Computed values

compound	symmetry	method	magnetization M [μB/atom]
monoclinic NaNi₃₀Zn₂₀InGe₄	C2/m, no. 12	DFT (r2SCAN)	0.0
cubic LiMgPt₂	Fm3̄m, no. 225	DFT (r2SCAN)	0.0
monoclinic La₁₁TcTe₁₂S₆	Cm, no. 8	r²SCANh	0.0
tetragonal PdZrTe	P4/nmm, no. 129	DFT (r2SCAN)	0.0
rhombohedral Zr₁₀ON₁₀	R3m, no. 160	DFT (PBEsol)	0.0
cubic K₃PO₄	P2₁3, no. 198	DFT (r2SCAN)	0.0
Ac6AsS5	C2/m	DFT (r2SCAN)	0.0
Ni5BeGa2B2	P4/mbm	DFT (r2SCAN)	0.0